Simulation summary

compound, system, theory, remark, thermochemical threshold energy at 0 K [eV]
gas-phase dissociative electron attachment e⁻ + CoEt(CO)4 → Co(CO)4⁻ + C2H5, -, B2GP-PLYP-D3(BJ)//ωB97X-D3(BJ), not checked against measurements; the double hybrid and the other functionals disagree, -3.44
gas-phase dissociative electron attachment e⁻ + GeMe2(OMe)2 → GeMe2(OMe) + OCH3⁻, -, CCSD(T)//ωB97X-D3(BJ), not checked against measurements, 2.65
the gas-phase dissociative ionization e⁻ + ZnH(OSiMe3) → ZnH⁺ + OSiMe3 + 2 e⁻, -, CCSD(T)//ωB97X-D3(BJ), not checked against measurements, 12.69
gas-phase dissociative electron attachment e⁻ + Cr(CO)4(NMe3) → Cr(CO)3(NMe3)⁻ + CO, -, PBE0-D3(BJ)//ωB97X-D3(BJ), not checked against measurements; the double hybrid and the other functionals disagree, 0.95
gas-phase ion-pair formation e⁻ + ScCp2(SH) → ScCp2⁺ + SH⁻ + e⁻, -, B2GP-PLYP-D3(BJ)//ωB97X-D3(BJ), not checked against measurements, 6.87
gas-phase ion-pair formation e⁻ + ZrH(vinyl)3 → ZrH(vinyl)2⁺ + C2H3⁻ + e⁻, -, CCSD(T)//ωB97X-D3(BJ), not checked against measurements, 9.07
the gas-phase ion-pair formation e⁻ + YCl3(py) → YCl3⁻ + pyridine⁺ + e⁻, py: pyridine, ωB97M-V//ωB97X-D3(BJ), not checked against measurements, 9.30
gas-phase dissociative ionization e⁻ + AsMe2(tBu) → AsMe2⁺ + tBu + 2 e⁻, -, ωB97M-V//ωB97X-D3(BJ), not checked against measurements, 10.20
gas-phase ion-pair formation e⁻ + GaH(NMe2)2 → GaH(NMe2)⁻ + NMe2⁺ (rearranged) + e⁻, -, r2SCAN-D4//ωB97X-D3(BJ), not checked against measurements, 7.66
gas-phase dissociative electron attachment e⁻ + TeH(OtBu) → Te(OtBu)⁻ + H, -, CCSD(T)//ωB97X-D3(BJ), not checked against measurements, 0.74
gas-phase dissociative electron attachment e⁻ + LaH(NMe2)2 → La(NMe2)2⁻ + H, -, PBE0-D3(BJ)//ωB97X-D3(BJ), not checked against measurements, 2.26
gas-phase dissociative ionization e⁻ + CoCp(CO)(CNMe) → Co(CO)(CNMe)⁺ + Cp + 2 e⁻, CNMe: methyl isocyanide, PBE0-D3(BJ)//ωB97X-D3(BJ), not checked against measurements, 8.96